First-principles data

Crystal, Symmetry, Case, Functional, Remark, Result, measured
Sc2NbSi2, P4/mbm, -, MS-PBEl, -, E_form -0.63 eV/atom, -
K2Pd3Te4, Fmmm, -, r2SCAN+rVV10+SOC, -, E_form -0.67 eV/atom, -
Pb3Ge11, R3m, -, SOGGA, -, calculated bandgap energy 0.00 eV, -
HfTi2S6, R-3, on the lattice of HfZr2S6, PET-OMat-S+D3(BJ) (machine-learned potential), without LO-TO splitting, highest phonon wavenumber at q = 0 (without LO–TO splitting) 319 cm^-1, -
Zr2HfS3Se3, P3m1, -, evGW0@r2SCAN, -, calculated Eg^dir 2.273 eV, -
Zn2SiO4, I-42d, -, DFT (PBEsol), -, min. optical phonon freq. at Γ (imag. as negative) 101.2 cm^-1, -
PtAl, P3m1, -, rSCAN, -, E_form -0.60 eV/atom, PtAl (P213): formation enthalpy -47.95 kcal/mol (298 K)
NiIr3Si2, P-4m2, -, r2SCAN+rVV10, -, volume 14.1 Å³ per atom, -
Si2S3O, C2, (010) plane strained biaxially by +3%, PET-OMAD-S (machine-learned potential), without LO-TO splitting, highest phonon wavenumber at q = 0 (without LO–TO splitting) 926 cm^-1, -
Zr3ScN4, Pm-3m, -, DFT-LDA, -, DOS near EF (about ±0.2 eV) 0.293 states/eV per atom, -
CsKPdGe2, P-6m2, "+2% biaxial strain in the (10-10) plane, other dimensions held", r2SCAN meta-GGA, without LO-TO splitting, highest phonon wavenumber at q = 0 (without LO–TO splitting) 367 cm^-1, -
AlSiCN, P3m1, -2.4% biaxial strain in the (0001) plane, HSE06 hybrid DFT, -, calculated bandgap energy 4.16 eV, -
PbFe5, P-3m1, -, HSE06 hybrid DFT, -, calculated bandgap energy 0.00 eV, -
Al2AgBa, R-3m, -, r2SCAN meta-GGA, -, D_calc 4.589 g/cm³; mean NN distance 2.893 Å; lattice constant a 4.479 Å; c lattice constant 18.69 Å; average distance from the Ag site to its 6 nearest neighbors 2.652 Å, -
CoPd5, P4/mmm, -, DFT (PBEsol), not the ground state, volume 14.0 Å³ per atom, -
NbTiHfN3, I4mm, -, HSE06 hybrid DFT, -, volume 10.6 Å³ per atom, -
BeCd4S2Se3, Imm2, -, DFT (PBEsol), -, hole eff. mass (directional harmonic avg.) 0.237 m0, -
HfZrZn2, P4mm, -, HSE06 hybrid DFT, -, calculated bandgap energy 0.00 eV, -
zincite (ZnO), -, shear strain of +3.6% between the [1-100] and [11-20] directions, r2SCAN meta-GGA, -, total energy per atom referenced to zero strain 1.967 meV atom⁻¹; τ 1.492 GPa, -
Al2Y, P6/mmm, (0001) plane strained biaxially by +2%, HSE06 hybrid DFT, without LO-TO splitting, highest phonon wavenumber at q = 0 (without LO–TO splitting) 334 cm^-1, -
ordered K0.5Li0.5BO2, I-4, -, r2SCAN meta-GGA, doubtful: the cell and its end members may not have kept one structure, excess enthalpy over a mechanical mixture of I-42d KBO2 and I-42d LiBO2 169.9 meV atom⁻¹, -
TlKS3, Cmc2_1, shear strain of +3.38% between the [001] and [010] directions, DSH, -, calculated Eg^dir 2.413 eV, -
Rh4TiCd3, P4/mmm, -, r2SCAN meta-GGA, -, DOS near EF (about ±0.2 eV) 0.425 states/eV per atom, -
AlIn5, C2/m, -, HSE12s, doubtful: it relaxed to a cell whose proportions differ from the given one's by over 8%, volume 25.1 Å³ per atom, -